Calculated properties

SrCuSi in P4/nmm
functional: MACE-MPA-0 (machine-learned potential)
E$_{form}$: -0.3 eV atom⁻¹

RbNaCdF6 in P312
functional: DFT-HSE06
remark: doubtful: a missing or small moment may come from starting with too little spin, or none
E$_{form}$: -1.8 eV atom⁻¹

Sc$_{3}$Rh$_{2}$Zn in P4/mmm
functional: vdW-DF-cx
remark: doubtful: it includes the strain energy of another functional's geometry
E$_{form}$: -0.8 eV atom⁻¹

ScHfN$_{2}$ in P4/mmm
functional: vdW-DF-cx
remark: doubtful: it includes the strain energy of another functional's geometry
E$_{form}$: -2.4 eV atom⁻¹